First-principles data

Nb4FeSi (#124) was studied in r2SCAN, where its highest magnetic moment on any atom equals 1.86 Bohr magnetons, its saturation magnetisation μ_0M_s equals 0.00 T, its magnitude of the spin polarisation P at the Fermi energy equals 0.0 % and its energy of the lowest non-ferromagnetic order relative to the ferromagnetic state equals -19 meV per magnetic atom.